First-principles data

formula; space group; system; functional; remark; highest optical phonon frequency at Γ [cm^-1]
GaCoF6; R-3; -; MACE-MPA-0 (machine-learned potential); without LO-TO splitting; 574
WMoAl₂; Pmmm; -; r2SCAN; without LO-TO splitting; 383
YScIn₂N₄; C2/m; biaxially strained by -2.4% in the (001) plane; r2SCAN; without LO-TO splitting; 617
Y₂Ni₂Ga; Immm; biaxially strained by +1.5% in the (001) plane; PET-OMat-S (machine-learned potential); without LO-TO splitting; 189
PdFeOTe; P4/nmm; -0.5% uniaxial strain parallel to [110]; r2SCAN; "doubtful: it relaxed to a cell whose proportions differ from the given one's by over 8%; without LO-TO splitting"; 539
Sc₂GeSe; R-3m; [0001]–[1-100] shear strain: +3.38%; LDA; without LO-TO splitting; 279
Be₄SeTe₃; P-4m2; at 6 GPa; r2SCAN; without LO-TO splitting; 598
CaZnOTe; P6₃mc; -; PBEsol; without LO-TO splitting; 570
NbPt₃S₈; P-3m1; -; r²SCAN+rVV10; without LO-TO splitting; 349
HfTiIn; P4/nmm; in the HfZrIn lattice; HSE06; without LO-TO splitting; 174
Co₂N; Pnnm; -; PET-OMat-S (machine-learned potential); without LO-TO splitting; 628
ScOF; F-43m; -; B1WC; without LO-TO splitting; 484
LaIrSb2; P4/nmm; -; HSE06; without LO-TO splitting; 189
TiAgF₆; P-1; biaxially strained by +0.5% in the (001) plane; HSE06; without LO-TO splitting; 657
LiPd2Sn; Fm-3m; on the lattice of ZrPd2Sn; LDA; without LO-TO splitting; 285
LuSbSe; I4/mmm; in the ScSbSe lattice; HSE06; without LO-TO splitting; 189